Simulation summary

## CsBa3 [Fm-3m]
r²SCAN+rVV10 results
plasma frequency for light polarized along a: 1.71 eV
b-axis plasma frequency: 1.71 eV
c-axis plasma frequency: 1.71 eV
maximum directional plasma frequency ωp,max: 1.71 eV

## RbAsS₂ [No. 15]
r²SCAN+rVV10 results
density: 3.10 g cm⁻³
energy relative to competing phases: 49 meV/atom
cohesive energy: 3.24 eV per atom

## Na₉CoGe₆O₁₈ [No. 161]
r²SCAN+rVV10 results
heat of formation: -1.89 eV per atom

## Mg2W3O8 [P63mc], temperature: 300
Boltzmann equation in r²SCAN results
r²SCAN-calculated mean κph at 300 K: 19.8 W m⁻¹ K⁻¹
minimum principal component of κph(300 K) from the BTE at the r²SCAN level: 11.37 W m⁻¹ K⁻¹
κL,max/κL,min at 300 K (r2SCAN, BTE): 2.12
mean phonon Γ/ω at 300 K (r2SCAN BTE): 0.72 %
off-diagonal fraction κOD/κL at 300 K (BTE, r2SCAN): 1.29 %

## Ge₂As₂Te₅ [No. 156]
rev-vdW-DF2 results
heat of formation: -0.05 eV per atom

## AgSi₂P₃ [No. 9], temperature: 600, bands: hse06, carriers: electrons, doping: 19
strained cells' stresses (r²SCAN+rVV10) results
input longitudinal modulus for the AMSET calculation: 160 GPa

## AgGaSi2P4 [I-4], temperature: 300, grain: 50, mass of: Si, mass: 72.6
Boltzmann equation in r²SCAN, with Si's mass set to 72.6 results
average lattice thermal conductivity at 300 K (BTE, r2SCAN) with the atomic mass of one element changed: 20.29 W m⁻¹ K⁻¹
maximum directional κL at 300 K from the r2SCAN phonon Boltzmann transport equation with one element's mass modified: 20.79 W m⁻¹ K⁻¹
minimum over directions of the lattice thermal conductivity κl at 300 K from r2SCAN Boltzmann transport with mass substitution on one element: 19.29 W m⁻¹ K⁻¹
ratio of maximum to minimum directional lattice thermal conductivity at 300 K from the Boltzmann transport equation with r2SCAN and an altered atomic mass for one element: 1.08
orientationally averaged lattice thermal conductivity κl at 300 K with monoisotopic elements and mass substitution on one species (Peierls–Boltzmann equation, r2SCAN): 20.70 W m⁻¹ K⁻¹
mean phonon Γ/ω at 300 K (r2SCAN BTE, atomic mass of one species altered): 0.63 %

## alpha-PbO2-type GeO2 [Pbcn], (021) surface
r²SCAN results
surface energy per unit area: 1.29 J m-2

## MgPdSn (112̄0) surface [No. 166]
r²SCAN results
work function φ: 4.19 eV

## La₃CdRh₄O₁₄ (110) surface [No. 5]
r²SCAN results
surface energy per unit area: 1.00 J m-2

## ReIr [No. 51]
r²SCAN results
density: 21.98 g cm⁻³
energy relative to competing phases: -70 meV/atom
cohesive energy: 7.65 eV per atom
density of states at the Fermi level: 0.45 per eV per atom

## Cs₃KRe₂N₆ [No. 39]
r²SCAN results
largest eigenvalue of κ_lat (r2SCAN, phonon BTE, T = 300 K): 1.73 W m⁻¹ K⁻¹

## KInBi [No. 129]
r²SCAN+rVV10 results
incompressibility: 21 GPa

## Rb₄Pd [No. 164]
r²SCAN+rVV10 results
plasma frequency for light polarized along a: 3.81 eV
b-axis plasma frequency: 3.81 eV
c-axis plasma frequency: 1.40 eV
maximum directional plasma frequency ωp,max: 3.81 eV

## TlBiTe₂ [No. 160]
HSE06+D3 results
computed Eg^dir: 0.74 eV
density: 8.32 g cm⁻³
measured: TlBiTe2 (rhombohedral, R-3m): density = 8.06 g/cm³ (experimental density)

## Cu₂Al₃ [No. 164]
r²SCAN results
shear modulus: 65.3 GPa
Young's modulus: 165 GPa

## TlSr₂LaHf₂Zr₂O₁₂ [No. 1]
r²SCAN results
shear modulus: 82 GPa
Young's modulus: 212 GPa

## K₂Na₂ScIn₃O₈ [No. 166]
HSE06 results
computed band gap Eg: 3.99 eV

## Li₃Y₁₃O₁₀N₆ [No. 160]
r²SCAN results
minimum plasma energy over polarizations: 0.00 eV
ωp,mid/ωp,max (principal values): 1
solar absorptance of a flat surface: 47 %
luminous transmittance in daylight (10 nm film): 96 %
plasmonic figure of merit −ε′/ε″ at 633 nm: 2.12
spectral reflectance at 633 nm: 42 %

## MgTeS3 [P63]
r²SCAN results
high-frequency dielectric constant ε∞: 6.79

## CuPd3O4 [Cmmm], (201) surface
r²SCAN+rVV10 results
work function φ: 5.30 eV

## Al₇Ge₂Si₅Se₆ [No. 156]
PBEsol results
heat of formation: -0.36 eV per atom

## Hf3Ge2 [P4/mbm]
r²SCAN results
heat of formation: -0.76 eV per atom

## NiAu₃O₆ [No. 152]
r²SCAN+U results
incompressibility: 55 GPa